First-principles data

With r²SCAN, we obtain for Ba3Au2 (R-3c) a reflectivity (450 nm) of 59 %, a reflectivity (550 nm) of 62 %, a reflectivity (633 nm) of 67 % and a reflectivity (650 nm) of 68 %. With r²SCAN, we obtain for Au4AlSn (C2/m) a hyperbolic window width of 0.00 eV and a mean interband ε″ (800–2500 nm) of 56. With r²SCAN+rVV10 shifted to the HSE06 gap, we obtain for triclinic C₂₀H₁₆N₄O₄ (#2) an optical absorption edge at 1 μm⁻¹ (direct transitions only) of 3.14 eV, a computed onset–gap separation (E_onset − E_gap) of 0.18 eV, an optical absorption edge at 10 μm⁻¹ (direct transitions only) of 3.71 eV, an absorption coefficient at 589 nm from direct transitions of 0.00 per μm and an ideal solar cell efficiency for a 0.5 μm thick absorber with direct absorption only of 2.4 %. With r²SCAN, we obtain for Mo5NiIr4 (P4/mmm) an unscreened Drude plasma frequency ħω_p of 6.32 eV, a smallest eigenvalue of the unscreened plasma frequency tensor of 4.50 eV, a LSPR quality factor −ε′/ε″ (λ = 633 nm) of 0.09, a solar absorptance of an opaque sample of 33 %, a T_vis of a 10 nm film of 12 % and a hyperbolic window width of 0.00 eV.